Computed values

Compound & Space group & System & Method & Result \\
\hline
orthorhombic Co$_{6}$PdFe & Pmm2, No. 25 & - & PET-OMat-S (machine-learned potential) & mean atomic volume 11.4 Å³ per atom \\
monoclinic ordered SnSi$_{0.5}$Ge$_{2.5}$C & Cm, No. 8 & (001) biaxial strain, ε = +2% & DFT (r2SCAN) & N(E) within ~0.2 eV of E$_{F}$ 0.072 states/eV per atom; strain energy 7.685 meV atom⁻¹; average in-plane stress (tensile positive) 3.151 GPa \\
rhombohedral ordered Hg$_{0.2}$Zn$_{0.8}$Te & R3m, No. 160 & +2% strain applied along the [0001] axis & DFT (r2SCAN) & average electron effective mass 0.08 mₑ \\
trigonal HfVMo$_{2}$N$_{4}$ & P3m1, No. 156 & - & DFT (r2SCAN) & mean atomic volume 10.1 Å³ per atom \\